Computed values

CH₁₀Cl₃MnNO₂ (P2₁/c); r²SCAN+U+rVV10; compression modulus: 20 GPa
BaFeS₂O₈ (P1̄); r²SCAN+U; compression modulus: 42 GPa
MgCu₆La₄S₁₀ (P1̄); DFT-r2SCAN; compression modulus: 79 GPa
ZnCu₄Pd (C2/m); DFT-r2SCAN; compression modulus: 159 GPa
PtY₆Te₂ (P6̄2m); r²SCAN+rVV10; compression modulus: 66 GPa
Eu2Ni12P7 (P-6); DFT-r2SCAN; compression modulus: 167 GPa
Ca3ZnIn3Ge2 (P-62m); DFT-r2SCAN; compression modulus: 53 GPa
RuMgCa₂O₆ (P2₁/c); DFT-r2SCAN; compression modulus: 148 GPa
Sr6Te5Se (C2/m); r²SCAN+rVV10; compression modulus: 38 GPa
CuNiYSi₂ (I4̄m2); DFT-r2SCAN; compression modulus: 137 GPa
Ga₄PdRhSr₂ (Amm2); DFT-r2SCAN; compression modulus: 59 GPa
LaSrBa₂O₄ (P2/m); DFT-r2SCAN; compression modulus: 92 GPa
BiSr₃O₆ (P2₁/c); DFT-r2SCAN; compression modulus: 93 GPa
RhCuF₆ (P3̄1c); DFT-r2SCAN; compression modulus: 74 GPa
CaV₄O₂₀P₄ (P1̄); r²SCAN+U; compression modulus: 113 GPa
Ir3PtB3 (R-3); DFT-r2SCAN; compression modulus: 231 GPa